ZrSiO4 [I4_1/amd], interstitial Ag
functional: G0W0@r2SCAN + r2SCAN relaxation energies
remark: a lower state may be missing; less sure for a partly filled d or f shell; the carriers may be the host's own; the host's gap may be too narrow; not converged with the cell's size; not checked against measurements
E(2+/+) - E_VBM: 1.35 eV
E(+/-) - E_VBM: 5.63 eV

amorphous Ga2O3, O atom (bonded to 3 Ga at 1.86 to 1.97 Å), defect-free, quenched sample 8
functional: r2SCAN with semicore states
remark: such values missed their lab check; a learned potential made the glass
¹⁷O quadrupolar coupling constant C_Q: 5.76 MHz

BCl3 on GaAs(110) with OH on all top Ga sites and H on all top As sites, one per site, non-dissociative adsorption, θ = 0.74 nm⁻²
functional: HSE06-D3//r2SCAN+rVV10
remark: not checked against measurements; the surface is metastable, as it has a lower form; at best metastable, as a reacted form is lower in r2SCAN+rVV10
E_slab+ads − E_slab − E_ads,free: -1.88 eV

F at the [1-100](11-24) STGB in hcp Ru (tilt axis [1-100], boundary plane (11-24)), one solute per 0.65 nm² of boundary area
functional: DFT-PBEsol
remark: the same calculation in r2SCAN missed its lab check
ΔE_seg for the most stable segregation site, bulk Ru substitutional reference (negative = attractive): -1.96 eV

free-standing Hf0.5Zr0.5O2 slab (parent phase: monoclinic P21/c, orientation: (110), cation layers: 8), cations ordered in alternating Hf and Zr planes, 1 HF per surface, in-plane cell area 38 Å²
functional: PBEsol on r2SCAN+rVV10 geometries
remark: not checked against measurements; sensitive to the arrangement of H
absolute vacuum-level difference between the two surfaces: 0.07 eV

gaseous Mg(tBu)Cl, name: (tert-butyl)chloromagnesium
functional: G0W0@ωB97X-D3(BJ)//ωB97X-D3(BJ)
remark: not checked against measurements
IE of occupied level 2, numbered from the top with degenerate levels merged: 11.3 eV
IE of occupied level 3, numbered from the top with degenerate levels merged: 11.7 eV
IE of occupied level 4, numbered from the top with degenerate levels merged: 12.4 eV
IE of occupied level 5, numbered from the top with degenerate levels merged: 13.2 eV
IE of occupied level 6, numbered from the top with degenerate levels merged: 13.6 eV
IE of occupied level 7, numbered from the top with degenerate levels merged: 15.0 eV

Co2Si [Pnma], random distribution of cobalt vacancies, 12.0 defects per 100 total sites or 18% of Co sites, initial moments parallel, no phonons, isotropic average, spin-up and spin-down conductivities summed
functional: LDA + Kubo-Greenwood on PBEsol geometries
remark: may be somewhat high, as the method gives the perfect crystal a resistivity too; spin mixing could raise it; the host has few or slow carriers, so it may be off severalfold; any ferromagnetism of this host is weak, and may not be real; a cell changed shape, which a film might not allow
residual resistivity ρ_0: 174 μΩ cm
residual electrical resistivity normalized by defect concentration: 15 μΩ cm per % of sites

reaction AlH(Me-amd)* → Al(Me-amd)* + H* on Al-terminated NiAl(100), Me-amd: N,N'-dimethylacetamidinate
functional: r2SCAN+rVV10//rev-vdW-DF2
remark: this method puts whole depositions too far uphill
ΔE_r (each adsorbed species calculated separately): -0.13 eV

amorphous 5:1:3 indium-gallium-zinc oxide, Zn atom (bonded to 4 O; to 5 O without the defect; 2.74 Å from the defect) at an O vacancy with one H 2.5 Å away (charge -1; as H on metal; the missing O was bonded to 2 In, 1 Ga and 1 Zn; the metals nearest to the vacant site are In at 1.8 Å, In at 1.9 Å, In at 2.7 Å, In at 3.3 Å and Ga at 3.6 Å)
functional: DFT-r2SCAN
remark: not checked against measurements; a learned potential made the glass; it may ionize in a larger cell; metals trap two of the electrons, and in HSE06 such forms are almost never as stable as charge +1; without the cell's charged background, about 0.2 eV higher per unit of positive charge; with the core hole its sign may differ
initial-state ΔBE(Zn 1s) vs. the Zn mean in the defect-free film: -0.01 eV
initial-state zinc 1s core-electron binding energy minus that of the same atom without the defect: 0.26 eV

layered hexagonal (held flat) GaN with Ca on 16.7% of the cation sites and Si on 16.7% of the cation sites, clamped to the wurtzite phase's (0001) plane at 0% biaxial strain, one quasi-random Ga32Ca8Si8N48 cell
functional: DFT (LDA)
remark: not checked against measurements
a lattice parameter: 3.207 Å
cell length c: 5.053 Å

amorphous In-Zn oxide (In:Zn = 1:5), O atom (bonded to 2 In and 1 Zn; 3.62 Å from the defect) at an O vacancy (charge 0; the missing O was bonded to 1 In and 3 Zn; nearest metals Zn at 1.5 Å, Zn at 2.0 Å, Zn at 2.4 Å, In at 2.5 Å and Zn at 3.1 Å)
functional: DFT-r2SCAN
remark: such values missed their lab check; a learned potential made the glass
¹⁷O quadrupolar coupling constant C_Q: 5.54 MHz
asymmetry parameter η of the electric field gradient tensor: 0.24

gaseous SbH2(SiH3), name: dihydrido(silyl)antimony
functional: G0W0@ωB97X-D3(BJ)//ωB97X-D3(BJ)
IE of occupied level 1, numbered from the top with degenerate levels merged: 9.3 eV

aqueous reaction in which H3PO4 breaks the Sn-O bond of the Sn(OH)3-OSn(OH)2CH3 cluster (a model for a tin-oxo metal oxide resist), 3 extra explicit H2O, [etchant] = 1 M, incoming ligand coordinates to the metal first
functional: ωB97M-V/C-PCM//B3LYP-D4
remark: this method missed its lab check; the change with temperature is unreliable; rough, as its top isn't a saddle; the metal has fewer neighbors than in many solids, so may react far more easily than its film; the metal may hold too few waters; ωB97M-V's barriers on metals are below measured ones; forms with a further bridge, which can be much lower, were left out
common logarithm of the transition-state theory (TST) rate per bond per second in 1 molar etchant at 80 °C: 5.2
common logarithm of the transition-state theory (TST) rate per bond per second in 1 molar etchant at 160 °C: 6.5

GaN, Si–In defect pair (Si_Ga–In_Ga), charge +1, atom: N with 1 Si at 1.76 Å, 2 Ga at 1.99 to 2.00 Å and 1 In at 2.15 Å, 1.8 Å from the defect
functional: PBEsol ΔSCF on r2SCAN geometries
remark: such values missed their lab check
N 1s XPS chemical shift relative to the defect-free host: 0.68 eV

gaseous GaH2(OtBu), name: (tert-butoxo)dihydridogallium
functional: G0W0@ωB97X-D3(BJ)//ωB97X-D3(BJ)
remark: not checked against measurements
IE of occupied level 8, numbered from the top with degenerate levels merged: 15.5 eV
IE of occupied level 9, numbered from the top with degenerate levels merged: 16.1 eV
IE of occupied level 10, numbered from the top with degenerate levels merged: 18.4 eV
IE of occupied level 11, numbered from the top with degenerate levels merged: 22.4 eV
IE of occupied level 12, numbered from the top with degenerate levels merged: 24.7 eV
IE of occupied level 13, numbered from the top with degenerate levels merged: 26.4 eV

ZrSi2 [Cmcm], Co migration by the vacancy mechanism, on Si's site, paired with a vacancy of Si, axes c < a < b
functional: PBEsol on r2SCAN geometries
remark: not checked against measurements; activation energies built on it missed their lab check
diffusion barrier along [001]: 2.13 eV
upper bound on E_m for in-plane migration in (010): 2.32 eV
upper-bound activation energy for migration in three dimensions: 2.48 eV
highest saddle-point energy for solute jumps, relative to the most stable solute–vacancy pair: 2.13 eV

amorphous GaZnO_x (Ga/Zn = 2/1), Ga atom (bonded to 4 O; 2.71 Å from the defect) at interstitial H (charge -1; as a hydroxyl; nearest metals Ga at 2.5 Å, Zn at 2.5 Å, Ga at 2.5 Å, Ga at 2.7 Å and Ga at 2.8 Å)
functional: DFT-r2SCAN
remark: such values missed their lab check; a learned potential made the glass; metals trap two of the electrons
quadrupole interaction constant C_Q of the ⁷¹Ga nucleus: -13.8 MHz
asymmetry parameter η of the electric field gradient tensor: 0.39

amorphous InGaO_x (In/Ga = 3/1), In atom (bonded to 5 O; 2.85 Å from the defect) at interstitial H (charge -1; as a hydroxyl; nearest metals In at 2.5 Å, Ga at 2.7 Å, In at 2.8 Å, In at 2.8 Å and In at 3.1 Å)
functional: DFT-r2SCAN
remark: such values missed their lab check, which had only other elements; a learned potential made the glass; metals trap two of the electrons, and in HSE06 such forms are almost never as stable as charge +1
¹¹⁵In NQCC (C_Q): -256 MHz
asymmetry parameter η of the electric field gradient tensor: 0.88

fluorinated anatase TiO2(101), with 5.2 terminal F and 5.2 bridging F per nm², surface Ti atom (bonded to 2 F and 3 O, and to 2 O of the adsorbate; 1.0 Å below the adsorbate-free surface's top heavy atom) beside intact adsorbed acetylacetone (enol), coverage 0.86 per nm²
functional: r2SCAN+rVV10
remark: a bond of the surface opens
shortest Ti–F bond length: 1.75 Å
longest Ti–F bond: 2.03 Å
shortest Ti–O bond length: 1.99 Å
longest Ti–O bond: 2.19 Å
shortest Ti(surface)–O(adsorbate) bond length: 2.05 Å
max. Ti-O bond length (substrate-adsorbate): 2.35 Å

Si DB with three C nearest neighbours near the interface of SiO2/4H-SiC, polar faces, 0.8 Å into the 4H-SiC from interface 1, the Si face, (0001), of 4H-SiC against SiO2, total charge 0, reaction: Si-H + H′2 → Si-H′ + HH′
functional: r2SCAN+rVV10
remark: one path at one site in one model; an end point may not be fully relaxed; the reactants have a lower arrangement; the same calculation in HSE06 missed its lab check
E(initial) w.r.t. isolated passivated site (q = 0) + gas-phase H2: 0.02 eV

rhombohedral YOF [R-3m], Sc replacing Y
functional: DFT-r2SCAN
number of unpaired spins in charge state 0: 0.0
number of unpaired spins in charge state -1: 1
number of unpaired spins in charge state -2: 0.0
Sc local moment for q = -1 (PAW sphere): 0.29 μB

ZrF4 (β polymorph), (-111) surface, ligand transfer F* + Zn(C2H5)2 → C2H5* + ZnF(C2H5), which hands C2H5 to a top Zr atom (originally bonded to 6 F), 1.80 nm² supercell
functional: rev-vdW-DF2//r2SCAN+rVV10
remark: r2SCAN+rVV10 missed its lab check on barriers; a lower path may exist; the product has a lower form
largest cumulative energy rise from any state to a later one on the reaction and desorption pathway: 2.25 eV

bare Mo(110), surface Mo atom (bonded to H and 10 Mo, and to Si of the adsorbate; level with the adsorbate-free surface's top heavy atom; one of 2 alike) beside intact adsorbed SiH2(NHtBu)2, coverage 0.65 per nm²
functional: r2SCAN on r2SCAN+rVV10 geometries
remark: at best metastable, as a reacted form is lower
ground-state q_Bader(Mo): 0.10 e
Bader charge on Mo in the core-hole state, including the charge of the hole: -0.38 e

(Ge)(O)(Si)Si dangling-bond center, with the DB on the central Si, near the SiO2/Si0.5Ge0.5(001) interface (Si0.5Ge0.5 coherently strained to Si), 0.7 Å into the Si0.5Ge0.5 from interface 2, total charge 0, reaction: Si• + HF → Si-F + H
functional: RPBE
remark: one path at one site in one model; the released atom ends up bonded, not free; an end point may not be fully relaxed; more than one step, with one saddle converged; not checked against measurements
transition-state energy relative to the isolated neutral dangling bond and gas-phase HF: 0.97 eV